Simulation summary

In4Ga2N3As3 (space group No. 156) (+1.5% biaxial strain in the (0001) plane) was studied in r2SCAN, where its lattice constant a equals 3.850 Å, its lattice parameter c equals 18.99 Å, its density equals 5.895 g/cm^3, its average distance from each atom to its closest neighbor equals 2.270 Å, its shortest As–neighbor distance in the first coordination shell equals 2.393 Å and its d_max from As to its first coordination shell equals 2.669 Å.